DFT results

SnSi2GeO8 (C2) by DFT-r2SCAN => cell length a 7.113 Å, unit-cell edge length b 7.089 Å, unit-cell edge length c 7.184 Å, density 3.443 g/cm³, average nearest-neighbor distance 1.660 Å, ∠(a, c) of the conventional cell 90.11 °